DFT results

* interstitial H near the interface of SiO2 with the polar 4H-SiC faces, (0001) and (000-1), 1.2 Å into the amorphous SiO2 from interface 1, the Si face, (0001), of 4H-SiC against SiO2, bonded to 1 C at charge +2, bonded to 1 Si at charge -1: r2SCAN (remark: one site in one model; includes a wider rearrangement of the stack; the same calculation in HSE06 missed its lab check) transition level above valence band of 4H-SiC (0/-1) 2.34 eV
* O vacancy near where Al2O3 meets the (0001) face of 4H-SiC, interface 2 between 4H-SiC (C face, (000-1)) and amorphous Al2O3, 2.2 Å into the Al2O3, 3 Al nearest neighbours: TASK (remark: one site in one model; a metastable level in HSE06; includes a wider rearrangement of the stack; not converged with the cell's size; a lower structure may be missing; the same calculation in HSE06 missed its lab check) transition level above valence band of 4H-SiC (+2/+1) 1.50 eV